Calculated properties

Q: What does ωB97M-V//ωB97X-D3(BJ) give for gaseous CuCl(PMe3) (name: chloro(trimethylphosphine)copper) (remark: not checked against measurements; the ion is at best metastable; a dipole-bound anion wouldn't show in this basis)?
A: The adiabatic electron affinity EA_ad is -0.58 eV.

Q: What does ωB97M-V//ωB97X-D3(BJ) give for gaseous CH2FCH (remark: not checked against measurements; a ground state's spin is unsure)?
A: The adiabatic electron affinity (anion is a weakly bound complex of fragments) is 2.02 eV.

Task: estimate the ωB97M-V//ωB97X-D3(BJ) result for gaseous SbCl(NMe2) (name: chloro(dimethylamido)antimony) (remark: not checked against measurements).
Answer: adiabatic electron affinity EA_ad 1.57 eV

Q: What does ωB97M-V//ωB97X-D3(BJ) give for gaseous AsCl(OEt) (name: chloro(ethoxo)arsenic) (remark: not checked against measurements)?
A: The adiabatic electron affinity EA_ad is 1.36 eV.